Simulation summary

r2SCAN meta-GGA predicts that interstitial O in amorphous InGaZnO4 of low density (5.24 g/cm³) (charge -2, as an oxide ion, with O bonded to Ga at 1.88 Å, Ga at 1.99 Å, In at 2.14 Å) (remark: a learned potential made the glass) has a highest harmonic wavenumber of the defect with the host atoms frozen of 604 cm⁻¹ and a net Bader charge of that oxygen atom of -1.30 e.